First-principles data

## rhombohedral VCuBe₄ [R3̄m]
r2SCAN results
mass density: 4.49 g/cm³
E_coh: 4.13 eV per atom
electronic DOS g(EF): 0.25 per eV per atom

## monoclinic Na₂ZnNi₃O₈ [C2/m], temperature: 300
Boltzmann equation in r2SCAN+U results
average lattice thermal conductivity at 300 K (r2SCAN+U): 5.97 W/(m K)
minimum over directions of the lattice thermal conductivity κl at 300 K from Boltzmann transport using r2SCAN with a Hubbard U correction: 1.91 W/(m K)
ratio of maximum to minimum directional lattice thermal conductivity at 300 K from the Boltzmann transport equation with r2SCAN+U: 4.19
average frequency-normalised phonon broadening at 300 K from r2SCAN+U Boltzmann transport calculations: 2.1 %
relative contribution of phonon coherences to the lattice thermal conductivity at 300 K (BTE, r2SCAN+U): 7 %

## tetragonal K₂Sr₂Sb₄I₃ [I4/mmm]
optB86b-vdW results
total magnetic moment per atom: 0.00 μ_B/atom

## trigonal GaSnSbO₆ [P312]
r2SCAN results
mass density: 6.80 g/cm³
E_coh: 4.62 eV per atom

## orthorhombic KBeB₃C₂ [P2₁2₁2₁]
r2SCAN+rVV10 results
total magnetic moment per atom: 0.00 μ_B/atom

## La4Pt3 [I-43d]
a learned potential, Reuss's bound at 300 K, on a structure that the potential relaxed and DFT didn't results
bulk modulus in the Reuss approximation at 300 K computed with a machine-learned force field: 67.2 GPa

## rhombohedral SrHgO₂ [R3̄m], temperature: 300, bands: hse06, carriers: holes, doping: 19
strained cells' stresses (r2SCAN) results
longitudinal elastic constant cl (input to AMSET): 82 GPa

## orthorhombic SrNb₂O₆ [Pbcn], gap: G0W0
the Bethe-Salpeter equation (on r2SCAN's bands) results
Eb^BSE (lowest singlet exciton): 1.157 eV
splitting between the lowest singlet and the lowest bright exciton: 173 meV
splitting between the lowest singlet and the first non-dark singlet: 97 meV
total oscillator strength per unit volume of the lowest-energy bright exciton: 0.30 per nm³
first bright exciton's oscillator strength in its most strongly absorbed polarisation: 0.9 per nm³
exciton singlet–triplet splitting: 108.7 meV

## InGaO3 [Pna21]
a calculation of effective masses (r2SCAN on HSE06's structure, without spin-orbit coupling) results
mh* along the lightest direction: 11.95 m_0
highest hole effective mass in any crystal direction: 29.7 m_0
energy separation to the next band at the valence band maximum: 0.02 eV
closest approach in energy of the next band to the lowest conduction band in the vicinity of the CBM: 2.40 eV
smallest energy separation to the next band among states near the valence band maximum: 0.00 eV
abs(Ec↑ − Ec↓): 0.00 eV

## tetragonal Y₂CdGe₂ [P4/mbm]
r2SCAN results
total magnetic moment per atom: 0.00 μ_B/atom

## monoclinic La₂ZnGeN₄ [P2₁/m]
r2SCAN results
calculated E_gap: 0.94 eV

## orthorhombic BaSrGa₂ [Amm2]
a calculation of the electrons' pair interaction (RPA screening on LDA's bands) results
electron-electron repulsion parameter μ: 0.55